Crystal, Symmetry, Functional, Remark, Configurational energy (Immm ordering taken as zero) [meV atom⁻¹]
AgGe2Te3, "C2/c, No. 15", HSE06, doubtful: it includes the strain energy of another functional's geometry, 6.887